Simulation summary

Na<sub>3</sub>CrV<sub>3</sub>S<sub>8</sub> (No. 160); r2SCAN; size of the Cr NMR quadrupolar coupling C<sub>Q</sub> 0.904 MHz; highest Cr NQR frequency 0.452 MHz; EFG tensor eigenvalue V<sub>zz</sub> for V 2.81 ×10²¹ V/m²; asymmetry parameter η of the V EFG tensor 0.50; size of the V NMR quadrupolar coupling C<sub>Q</sub> 3.53 MHz; highest V NQR frequency 0.737 MHz
C<sub>13</sub>H<sub>17</sub>NOS (No. 2); r2SCAN+rVV10; size of the N NMR quadrupolar coupling C<sub>Q</sub> 3.24 MHz; highest N NQR frequency 2.53 MHz; EFG tensor eigenvalue V<sub>zz</sub> for S -19.8 ×10²¹ V/m²; asymmetry parameter η of the S EFG tensor 0.89; size of the S NMR quadrupolar coupling C<sub>Q</sub> 33.2 MHz; highest S NQR frequency 18.6 MHz
KNaCmNbO<sub>5</sub> (No. 129); r2SCAN; size of the Na NMR quadrupolar coupling C<sub>Q</sub> 1.86 MHz; highest Na NQR frequency 0.930 MHz; EFG tensor eigenvalue V<sub>zz</sub> for Nb 9.55 ×10²¹ V/m²; asymmetry parameter η of the Nb EFG tensor 0.00; size of the Nb NMR quadrupolar coupling C<sub>Q</sub> 73.9 MHz; highest Nb NQR frequency 12.3 MHz
LaPt2In (R-3m); r2SCAN; size of the In NMR quadrupolar coupling C<sub>Q</sub> 353 MHz; highest In NQR frequency 58.8 MHz